First-principles data

Y₅Ta₂O₁₂ (space group #12) by r2SCAN => bulk modulus 164 GPa